DFT results

HSE06 run on rhombohedral InCuSi₂O₆ (R3) finished: computed VBM–CBM gap = 2.12 eV
HSE06 run on trigonal Sn₂TiSSe₅ (P3m1), using the HfSn₂SSe₅ cell parameters finished: computed VBM–CBM gap = 1.10 eV
r2SCAN run on RhSn2 (I4/mcm), +2% biaxial strain in the (001) plane, other dimensions held finished: computed VBM–CBM gap = 0.00 eV; vs observed: unstrained RhSn2 (C16, I4/mcm): band gap = 0 eV (a metal, no gap)
BEEF-vdW run on Nb3Co4Ge4 (Immm) finished: computed VBM–CBM gap = 0.00 eV
MGGAC run on Fr2TeCl6 (Fm-3m), +2.4% biaxial strain in the (110) plane finished: computed VBM–CBM gap = 3.40 eV
r2SCAN run on tetragonal PbO₂ (I4₁/amd), (100) in-plane biaxial strain of +1% (remark: doubtful: the gap is so narrow that the bands may be crossed or inverted) finished: computed VBM–CBM gap = 0.06 eV; vs observed: unstrained PbO2 (β, P42/mnm): optical gap = 1.7 eV
HSE06 run on monoclinic Ba₂ZnAsBi (P2₁/m) finished: computed VBM–CBM gap = 0.85 eV
GLLB-SC run on CdCl2, sheet finished: computed VBM–CBM gap = 6.66 eV
HSE06 run on trigonal SiBi₄Se₇ (P-3m1), (0001) in-plane biaxial strain of -4.5% finished: computed VBM–CBM gap = 0.68 eV
DD-r2SCANH run on tetragonal SnRaLiNaSe₄ (I-4), -2.4% (001) biaxial strain, out-of-plane dimension fixed finished: computed VBM–CBM gap = 3.52 eV
HSE06 run on monoclinic Zn₂Cu₂F₇ (C2/m), using the Ag₂Zn₂F₇ cell parameters finished: computed VBM–CBM gap = 0.19 eV
HSE12s run on tetragonal Al₄Ga₂P₃Sb₃ (P-4m2), (001) in-plane biaxial strain of -2.4% finished: computed VBM–CBM gap = 0.93 eV